DFT results

Q: What does the study of adsorption in HSE06+D4 (starting from r2SCAN+rVV10's structures) give for the Rb3 S1 Se3 V1 (011) surface (space group Pnma, No. 62) (slab: large)?
A: The energy change on hydrogen adsorption using the HSE06 hybrid functional with Grimme's D4 dispersion is 0.06 eV.

Task: estimate the the study of adsorption in HSE06+D4 (starting from r2SCAN's structures) result for the Cu1 Ge4 P2 Pd1 S2 Zr4 (001) surface (space group P-4m2, No. 115).
Answer: energy change on hydrogen adsorption using the HSE06 hybrid functional with Grimme's D4 dispersion 0.87 eV, ΔE_ads(CO) at the HSE06-D4 level -0.60 eV and difference in adsorption energies (H minus CO) at the HSE06-D4 level 1.47 eV

Task: estimate the the study of adsorption in HSE06+D4 (starting from r2SCAN's structures) result for the Pb2 Pt9 Ta1 (0001) surface (space group P-3m1, No. 164).
Answer: energy change on hydrogen adsorption using the HSE06 hybrid functional with Grimme's D4 dispersion -0.55 eV, energy change on sulfur adsorption using the HSE06 hybrid functional with Grimme's D4 dispersion -1.37 eV and difference in adsorption energies ΔE_ads(H) − ΔE_ads(S) from D4-corrected HSE06 0.83 eV

Task: estimate the the study of adsorption in HSE06+D4 (starting from r2SCAN's structures) result for the (010) surface of Ga3AlTa2Sb2O16 (space group P1).
Answer: energy change on hydrogen adsorption using the HSE06 hybrid functional with Grimme's D4 dispersion -0.60 eV

Task: estimate the the study of adsorption in HSE06+D4 (starting from r2SCAN's structures) result for the Al1 Cu1 P4 Si2 (010) surface (space group Pc, No. 7) (slab: large).
Answer: energy change on hydrogen adsorption using the HSE06 hybrid functional with Grimme's D4 dispersion -0.34 eV

Task: estimate the the study of adsorption in HSE06+D4 (starting from r2SCAN's structures) result for the F2 Hf2 N3 Sc2 (0001) surface (space group R-3m, No. 166).
Answer: energy change on hydrogen adsorption using the HSE06 hybrid functional with Grimme's D4 dispersion 0.53 eV

Task: estimate the the study of adsorption in HSE06+D4 (starting from r2SCAN's structures) result for the In2 Ni3 Sb1 (0001) surface (space group P3m1, No. 156).
Answer: energy change on hydrogen adsorption using the HSE06 hybrid functional with Grimme's D4 dispersion -0.50 eV, energy change on sulfur adsorption using the HSE06 hybrid functional with Grimme's D4 dispersion -1.10 eV and difference in adsorption energies ΔE_ads(H) − ΔE_ads(S) from D4-corrected HSE06 0.60 eV

Q: What does the study of adsorption in HSE06+D4 (starting from r2SCAN+rVV10's structures) give for the Rh1 S6 Sc3 (100) surface (space group Fdd2, No. 43) (slab: large)?
A: The energy change on hydrogen adsorption using the HSE06 hybrid functional with Grimme's D4 dispersion is -0.65 eV.

Q: What does the study of adsorption in HSE06+D4 (starting from r2SCAN's structures) give for the Al1 S8 Ta4 (0001) surface (space group P6₃/mmc, No. 194)?
A: The energy change on hydrogen adsorption using the HSE06 hybrid functional with Grimme's D4 dispersion is -1.03 eV.

Q: What does the study of adsorption in HSE06+D4 (starting from r2SCAN's structures) give for the Ge3 Ta2 (001) surface (space group I4/mmm, No. 139)?
A: The energy change on hydrogen adsorption using the HSE06 hybrid functional with Grimme's D4 dispersion is 0.31 eV, the energy change on chlorine adsorption using the HSE06 hybrid functional with Grimme's D4 dispersion is -0.67 eV and the difference in adsorption energies ΔE_ads(H) − ΔE_ads(Cl) from D4-corrected HSE06 is 0.98 eV.

Task: estimate the the study of adsorption in HSE06+D4 (starting from r2SCAN+rVV10's structures) result for the Ag1 Al1 Si1 Te4 (100) surface (space group I-4, No. 82) (slab: large) (remark: at this coverage).
Answer: energy change on hydrogen adsorption using the HSE06 hybrid functional with Grimme's D4 dispersion 0.06 eV

Task: estimate the the study of adsorption in HSE06+D4 (starting from r2SCAN's structures) result for the CrSi2-type TaGe₂ (0001) surface.
Answer: energy change on hydrogen adsorption using the HSE06 hybrid functional with Grimme's D4 dispersion -0.30 eV, energy change on chlorine adsorption using the HSE06 hybrid functional with Grimme's D4 dispersion -1.85 eV and difference in adsorption energies ΔE_ads(H) − ΔE_ads(Cl) from D4-corrected HSE06 1.55 eV